DFT results

Task: estimate the ωB97M-V//ωB97X-D3(BJ) result for the gas-phase dissociation SiMe3(OCH2CF3) → SiMe2(OCH2CF3) + CH3 (remark: not checked against measurements).
Answer: bond dissociation energy (BDE) at 0 K 4.08 eV

Q: What does RPBE ΔSCF on r2SCAN+rVV10 geometries give for a Cl atom (in Cl3Hf; bonded to Hf; one of 2 alike) of the adsorbed product of the step HfCl4 → HfCl3* + Cl* on pristine Co(0001) (surface concentration Γ = 1.19 nm⁻²) (remark: not checked against measurements; the product may have lower forms)?
A: The chemical shift of the chlorine 2p3/2 binding energy relative to chlorine bonded to hafnium in HfCl4 vapour, corrected by adding the work function of the adsorbate-free surface is -2.51 eV.

Task: estimate the rev-vdW-DF2 on r2SCAN+rVV10 geometries result for 1H-MoS2 monolayer, free-standing, with two side-by-side S vacancies in the upper S plane and one Sn atom (remark: the same calculation in r2SCAN+rVV10 missed its lab check).
Answer: E_ads at the most favorable site, referenced to the isolated atom, positive for binding 3.32 eV, ETS − E_free atom for penetration through the sheet 1.79 eV, energy relative to an adatom on the pristine sheet at its deepest site -2.11 eV and relative energy of the pass-through transition state (zero: adatom on pristine sheet) 2.99 eV

Task: estimate the r2SCAN ΔSCF on r2SCAN+rVV10 geometries result for a C atom (bonded to 3 H and C) of intact adsorbed EtCOOH on pristine Rh(111) (surface concentration Γ = 1.01 nm⁻²) (remark: not checked against measurements; the hole is probably overscreened in this small cell; a charge-transfer final state, so the main line may lie higher).
Answer: C 1s XPS chemical shift from C bound to 3 H and one C in gas-phase CH3CH2COOH, with the work function of the surface before adsorption added -0.22 eV and final-state (screening) part of the C 1s shift (relative to C bonded to 3 H and C in gaseous EtCOOH, after adding the adsorbate-free surface's work function) -1.21 eV

Task: estimate the DLPNO-CCSD(T)/CBS//B3LYP-D4 plus ωB97M-V/SMD solvation with no outer waters and a literature proton hydration energy result for the ionization of [InCl(H2O)5]²⁺ in water to H⁺ and the conjugate base [InCl(OH)(H2O)4]⁺ (remark: the same calculation in ωB97M-V/SMD missed its lab check; the method's mean absolute error on like measurements is 4.4 log units).
Answer: acid dissociation exponent at 25 °C 1.9

Q: What does DD-PBE0 give for O interstitial in amorphous In-Ga-O (In:Ga = 2:1) (at a site where it rests at charge 0 as a peroxide ion, with O bonded to In at 2.18 Å, In at 2.23 Å, In at 2.26 Å, and O bonded to In at 2.17 Å, In at 2.43 Å, In at 2.56 Å) (remark: a learned potential made the glass; not checked against measurements, and a related check on crystals missed; a single hole may be bound too weakly; one site in one model)?
A: The (-/0) CTL below the CBM is 0.65 eV, the (2-/-) CTL below the CBM is 1.59 eV, the (-/0) CTL above the VBM is 2.69 eV and the (2-/-) CTL above the VBM is 1.76 eV.

Task: estimate the transition-state theory on ωB97M-V//r2SCAN+rVV10 result for the reaction O-H* + SiHCl3 → O-SiHCl2* + HCl on methylated amorphous SiO2 as a model for SiOCH, with 2.8 Si–CH3 nm⁻² and 1.4 OH nm⁻² (1.45 nm² periodic slab, gas held at 10 Pa) (remark: not checked against measurements; one patch of a glass that a learned potential made; the slab may have a lower form).
Answer: EA (Arrhenius) for volatile product desorption at 250 °C 0.15 eV and common logarithm of k_des in s⁻¹ for the volatile product at 250 °C 12.5

Q: What does r²SCAN give for NaCl-type Al0.83Sc0.17N with Lu substituting 16.7% of the cations (zero stress, one Al32Sc8Lu8N48 special quasirandom structure (SQS)) (remark: the same calculation in HSE06 missed its lab check)?
A: The calculated band gap (counting any defect levels) is 1.51 eV.

Task: estimate the scalar-relativistic r2SCAN result for a single gas-phase pair of neutral Xe and Bi atoms (most stable electronic state found).
Answer: energy of the next electron configuration found above the lowest at 0.7 Å separation 0.04 eV, energy of the next electron configuration found above the lowest at 0.8 Å separation 0.17 eV, energy of the next electron configuration found above the lowest at 0.9 Å separation 0.10 eV, energy of the next electron configuration found above the lowest at 1 Å separation 0.29 eV, energy of the next electron configuration found above the lowest at 2.6 Å separation 0.54 eV and energy of the next electron configuration found above the lowest at 2.8 Å separation 0.07 eV

Q: What does PBEsol on HSE06 geometries give for copper at the aluminum position in sapphire (Al2O3) (charge -1, spin 1/2, about C1 symmetry, nucleus: Al with 6 O at 1.84 to 2.00 Å, 2.77 Å from the atom with the most spin) (remark: the isotropic part lacks core polarization)?
A: The ²⁷Al isotropic hyperfine coupling constant is -3.94 MHz and the axial hyperfine coupling constant b of ²⁷Al with A∥ = a + 2b is 0.68 MHz.

Task: estimate the GGA-PBEsol result for wz-AlN with a cation-site Lu concentration of 8.33% ((0001)-oriented film at 0% biaxial strain, single Al44Lu4N48 special quasirandom structure, monodomain) (remark: not checked against measurements).
Answer: stiffness matrix element C11 342 GPa, stiffness matrix element C12 137 GPa, stiffness matrix element C13 116 GPa, stiffness matrix element C33 303 GPa and stiffness matrix element C44 103 GPa

Task: estimate the HSE06 on r2SCAN geometries result for one O atom replacing one Si atom at the (4,2)-type single Shockley SF on (0001) in SiC (space group P6_3mc, hexagonal) (polytype 6H, Zhdanov numbers along the outward normal of the Si face, net charge 0) (remark: not checked against measurements).
Answer: segregation energy at the site closest to the fault plane (negative = bound) 0.026 eV and minimum segregation energy among sites near the fault, negative if attractive -0.002 eV